DFT (r2SCAN) gives Ti3B4N (space group R-3m, rhombohedral) (spin-orbit: if heavy) a phonon-limited resistivity at 300 K along the best direction of 17.79 μΩ cm, a ratio of the highest to the lowest resistivity by direction of 1.37, a phonon-limited resistivity at 77 K by Ziman's formula in r2SCAN, with any correction for spin-orbit coupling of 1.06 μΩ cm, a rise of the phonon-limited resistivity with temperature at 300 K in r2SCAN, with any correction for spin-orbit coupling of 0.483 % per K, a Drude lifetime of the electrons at 300 K in r2SCAN, with any correction for spin-orbit coupling of 10.1 fs and a plasma energy in r2SCAN, with any correction for spin-orbit coupling of 4.73 eV.
DFT (r2SCAN) predicts that Al2Zn3Si7Se4 (space group P-4m2, tetragonal) has a theoretical band gap of 0.59 eV.
r2SCAN, with independent particles gives osmium hydride (Os3H) (space group R-3c, rhombohedral) a film's extinction coefficient k at 365 nm of 4.19 and a film's refractive index n at 365 nm of 3.61.
fully quasi-harmonic phonons in HSE06 (with r2SCAN's k-mesh correction) gives Mg4P6N12Te (space group P63mc) a mean linear thermal expansion at 300 K in the full quasi-harmonic approximation by HSE06 of 1.5 10⁻⁶/K.
DFT (r2SCAN) gives copper zinc silicide (Cu14ZnSi4) (space group I-42d, tetragonal) a width of the hyperbolic range of photon energy of 0.00 eV, a chroma C* of 2, a lightness L* of 81, a redness a* of 0.00, a yellowness b* of 2 and a least plasma energy over polarisations of 4.25 eV.
Boltzmann equation in PET-OMat, on a structure that the potential relaxed and DFT didn't gives PbVO3 (space group P4mm) (temperature: 300) a mean lattice thermal conductivity at 300 K by the Boltzmann equation in a learned potential of 5.99 W/(m K), a lattice thermal conductivity in its best direction at 300 K by the Boltzmann equation in a learned potential of 7.07 W/(m K), a lattice thermal conductivity in its worst direction at 300 K by the Boltzmann equation in a learned potential of 3.83 W/(m K), a ratio of the best direction's lattice thermal conductivity to the worst's at 300 K by the Boltzmann equation in a learned potential of 1.84, a mean lattice thermal conductivity with one isotope of each element at 300 K by the Boltzmann equation in a learned potential of 6.00 W/(m K) and a mean width of the phonons, as a share of their frequency, at 300 K by the Boltzmann equation in a learned potential of 2.71 %.
DFT (r2SCAN) predicts that intermetallic Hf2IrCuSn2 (space group P-4m2, tetragonal) has a formation energy of -0.64 eV/atom.
HSE06, on the structure from r2SCAN, of the electrons alone, at long wavelengths predicts that N-melilite (Y2Si3O3N4) has a birefringence in HSE06 of 0.005 and a refractive index in HSE06 of 2.004.
Boltzmann equation in PET-MAD, on a structure that the potential relaxed and DFT didn't predicts that Be3GePN5 (space group P1, triclinic) (temperature: 300) has a share of the lattice thermal conductivity that is tunnelling between modes at 300 K by the Boltzmann equation in a learned potential of 0.17 %, a share of the heat-carrying phonons' scattering that is by four-phonon collisions at 300 K by the Boltzmann equation in a learned potential of 1.4 %, a free path beyond which half of the heat is carried at 300 K by the Boltzmann equation in a learned potential of 194.6 nm, a lattice thermal conductivity along a at 300 K by the Boltzmann equation in a learned potential of 67.79 W/(m K), a lattice thermal conductivity along b at 300 K by the Boltzmann equation in a learned potential of 59.51 W/(m K) and a lattice thermal conductivity along c at 300 K by the Boltzmann equation in a learned potential of 63.63 W/(m K).
DFT (r2SCAN) gives Nb2V4Si5 (space group Ibam) a formation energy of -0.69 eV/atom.
PBEsol, with HSE06's band energies predicts that Bi2O2Se (space group I4/mmm, tetragonal) has a hole mobility from full matrix elements, along the best axis of 31 cm²/(V s), a size of the Seebeck coefficient with 10¹⁸ holes per cm³, by that model of 600 μV/K, a holes' density-of-states mass on HSE06's bands of 3.44 mₑ, a weighted hole mobility of 130 cm²/(V s) and a hole mobility in the basal plane, where the crystal is tetragonal, trigonal or hexagonal of 31 cm²/(V s).
DFT (r2SCAN) gives the (10-12) face of sodium oxide (Na2O2) (space group P-62m, hexagonal) (remark: may be polar) a surface energy of 0.80 J/m2.
hybrid DFT (HSE06) gives CaPb4Te5 (space group I4/mmm) a theoretical band gap of 1.42 eV.
DFT (r2SCAN) gives intermetallic V3Ir2Pt (space group P4/mmm, tetragonal) a volume of 13.8 Å³/atom.
PBEsol, for the best-conducting or the mean polarisation gives rock-salt YTe (space group Fm-3m) (wavelength: 633, thickness: 10) (remark: above a zero of ε1 at 2.12 eV that is too damped to count) an energy of the lowest plasmon for the best-conducting or the mean polarisation of 13.13 eV.
r2SCAN+rVV10 predicts that lithium strontium germanide (LiSr2Ge3) (space group Fddd, orthorhombic) has a density of 4.50 g/cm³, an energy above competing phases of -1 meV/atom, a cohesive energy of 3.61 eV/atom and a states at Fermi level of 0.16 per eV per atom.